Computed values

| compound | space group | method | remark | energy of mixing from CdS and CdSe in the F-43m structure [meV/atom] |
|---|---|---|---|---|
| Cd4SeS3 | P-43m | AM05 | doubtful: it includes the strain energy of another functional's geometry | 4.727 |